Simulation summary

* Sc2AsSb [R-3m]: PET-OMat-S (machine-learned potential) formation energy -1.14 eV/atom
* rhombohedral PtZnO2 [No. 166]: MACE-MPA-0 (machine-learned potential) average volume per atom 11.9 Å³ per atom
* D03 Fe3Ga [No. 225]: PBEsol+DMFT maximum dynamically screened moment of a d shell in the paramagnetic state 2.268 Bohr magnetons, largest unscreened (instantaneous) d-shell local moment 2.571 Bohr magnetons
* tetragonal BaPtGaSn2 [No. 107]: OFR2 calculated bandgap 0.00 eV